formula; symmetry; system; functional; remark; result
scission of surface-bound C2H2 to 2 surface CH on the silicon-terminated (112) facet of tetragonal WSi2; -; -; rev-vdW-DF2; the surface itself rearranges; "breaking C–C bond length in the transition state 2.19 Å; absolute value of the transition-state imaginary frequency, frozen slab 192 cm-1; Bader charge on the adsorbate in the transition state (net) -2.50 e; zero-point energy contribution to the forward activation barrier -0.08 eV"
germanium; -; H–Si defect pair (H_{i}–Si_{Ge}), at the measured lattice, charge +1, C3v symmetry, local vibrational mode: the highest of 4, an asymmetric Si-H-Ge stretch; r2SCAN; rough, as the stretch pulls hard on its neighbours; "harmonic vibrational wavenumber 1964 cm-1; harmonic frequency calculated in the 64-atom host supercell with one k-point 1955 cm-1; harmonic frequency with the defect's H replaced by D 1397 cm-1"
hafnium disilicide; #63; Cl-on-Si substitution (Cl_{Si}), Si 4c site with nearest-neighbor Si at 2.58 Å; r2SCAN; not checked against measurements; "ΔEf relative to the most stable Cl site (Hf-rich limit set by E_f = 0 for a native defect) 0.00 eV; ΔEf relative to the most stable Cl site (Si-rich limit set by E_f = 0 for a native defect) 0.00 eV; ΔEf relative to the most stable Cl site (midpoint chemical potentials) 0.00 eV"
amorphous InGaZnO4 of low density (5.53 g/cm³); -; "In atom (bonded to 6 O; 2.57 Å from the defect) at interstitial H (charge +1; as a hydroxyl; nearest metals In at 2.6 Å, In at 2.6 Å, Zn at 2.8 Å, Ga at 3.0 Å and Ga at 3.0 Å)"; HSE06 on r²SCAN geometries; "such values missed their lab check, which had only other elements; a learned potential made the glass"; ¹¹⁵In C_Q -113 MHz
PtAl2; Fm-3m; neutral Pt vacancy, removed Pt referred to the pure element; r²SCAN+rVV10 on rescaled r²SCAN geometries; not checked against measurements; defect formation energy 3.85 eV
the 180° domain wall on (11-20) in wurtzite CdSe; -; the armchair inversion boundary, at -3% biaxial strain across the polar axis; r²SCAN+rVV10; this method missed its lab check; lattice expansion perpendicular to the wall plane 15 pm
amorphous Al2O3 surface bearing 7.2 OH groups per nm²; -; C6H6 adsorbed, cell footprint 1.11 nm²; transition-state theory on HSE06-D3(BJ)//r²SCAN+rVV10; "not checked against measurements; includes a surface proton's move; one patch of a glass that a learned potential made; the slab has a lower form"; "Arrhenius E_des for intact molecular desorption at 250 °C 0.69 eV; base-10 logarithm of the rate constant for desorption of the intact molecule in s⁻¹ at 150 °C 7.0; base-10 logarithm of the rate constant for desorption of the intact molecule in s⁻¹ at 250 °C 8.5; base-10 logarithm of the rate constant for desorption of the intact molecule in s⁻¹ at 350 °C 9.6; base-10 logarithm of the rate constant for desorption of the intact molecule in s⁻¹ at 450 °C 10.3"
isolated system of one neutral cesium atom and one neutral gold atom; -; zero of energy at infinitely separated atoms, lowest electronic state obtained; scalar-relativistic ωB97M-V; not checked against measurements; "pair potential V(r) at r = 1.5 Å 40.19 eV; pair potential V(r) at r = 1.6 Å 26.16 eV; pair potential V(r) at r = 1.8 Å 10.63 eV; pair potential V(r) at r = 2 Å 3.655 eV; pair potential V(r) at r = 2.2 Å 0.412 eV; pair potential V(r) at r = 2.4 Å -1.179 eV"